{"formula": "cubic ordered Ba0.5Sr0.5Mg2", "sg": "F-43m, no. 216", "xc": "SCAN", "E_form [eV atom⁻¹]": -0.09}
{"formula": "SiGeO4", "sg": "P1", "case": "-0.5% biaxial strain in the (100) plane", "xc": "rigid-ion Morse (force field)", "remark": "doubtful", "strain energy Es [meV/atom]": 0.307, "direction-averaged in-plane stress σip (positive for tension) [GPa]": -0.722}
{"formula": "rhombohedral GaMg2Ge", "sg": "R3m, no. 160", "xc": "rev-vdW-DF2", "E_form [eV atom⁻¹]": -0.01}
{"formula": "Ge3C", "sg": "P-4m2", "xc": "GFN1-xTB (tight binding)", "softest optical mode frequency at q = 0 (negative if unstable) [1/cm]": 78.95}